Within HSE06 on r2SCAN+rVV10 geometries, Te-substituted ZrO₂ (monoclinic, P21/c) with a Te cation fraction of 3.12% (cell and ions relaxed to zero stress, single Zr₃₁TeO₆₄ SQS cell) (remark: not checked against measurements) is found to have an energy relative to the polar Pca21 phase of -65.6 meV per formula unit.
one Mo atom replacing one Si atom 4.1 Å under the Si-terminated (101̄2) face of NbSi₂ was studied in BEEF-vdW on rescaled rev-vdW-DF2 geometries (remark: the same calculation in rev-vdW-DF2 missed its lab check on pure metals), where its substitution energy (Mo taken from solid Mo, Si returned to solid Si) equals 2.19 eV.